HSE12s gives an intermetallic CoPt2Ni3(10-10) slab [P-3m1] (d_slab = 4.6 Å) a mean density of states in a window of roughly ±0.2 eV centred on EF of 0.279 states/eV per atom and a spin polarisation of the electronic states near the Fermi level of -1.70 %. HSE03 gives the (110) surface of Nb2MnPd [P4/mmm] (6.1 Å film) (remark: doubtful) a mean density of states in a window of roughly ±0.2 eV centred on EF of 0.423 states/eV per atom. r²SCAN+SOC gives the (1 0 1) surface plane of WGe2 (tungsten germanide) [I4/mmm] (d_slab = 9.2 Å) a mean density of states in a window of roughly ±0.2 eV centred on EF of 0.382 states/eV per atom. GGA-PBEsol gives a thin (100)-oriented layer of YPd2Si2 (yttrium palladium silicide) (thickness ~8 Å, Ni replacing the outermost Pd atoms) (remark: doubtful) a mean density of states in a window of roughly ±0.2 eV centred on EF of 0.585 states/eV per atom. GGA-PBEsol gives an intermetallic Fe2Pt3Ni(1 1 0) slab [P4/mmm] (d_slab = 5.7 Å) a mean density of states in a window of roughly ±0.2 eV centred on EF of 1.349 states/eV per atom, a spin polarisation of the electronic states near the Fermi level of -38.94 % and a largest atomic spin magnetic moment of 3.202 Bohr magnetons. OFR2 gives intermetallic Mg6AuGa [I4/mmm] a mean density of states in a window of roughly ±0.2 eV centred on EF of 0.338 states/eV per atom. vdW-DF-C09 gives an intermetallic Rh3Sn4(10-11) slab [R-3m] (d_slab = 3.5 Å) a mean density of states in a window of roughly ±0.2 eV centred on EF of 0.779 states/eV per atom. vdW-DF2 predicts that a thin (11-20)-oriented layer of PtB (platinum boride) (thickness ~9 Å, Ag replacing the outermost Pt atoms) has a mean density of states in a window of roughly ±0.2 eV centred on EF of 0.199 states/eV per atom. HISS gives the (1 1 0) surface plane of Ca2Zn3Ge (calcium zinc germanide) [Pmc21] (d_slab = 11.4 Å) a mean density of states in a window of roughly ±0.2 eV centred on EF of 0.316 states/eV per atom. HSE03 gives an intermetallic MgNb2Ir3(1 1 0) slab [P4/mmm] (d_slab = 4.1 Å) (remark: doubtful) a mean density of states in a window of roughly ±0.2 eV centred on EF of 0.586 states/eV per atom. SG4 predicts that the (010) surface of Ag2AsSe3 [Imm2] (12.0 Å film) has a mean density of states in a window of roughly ±0.2 eV centred on EF of 0.425 states/eV per atom. HSE06 hybrid DFT gives the (11-20) surface of TaNbW4 [P-3m1] (4.5 Å film) a mean density of states in a window of roughly ±0.2 eV centred on EF of 0.720 states/eV per atom.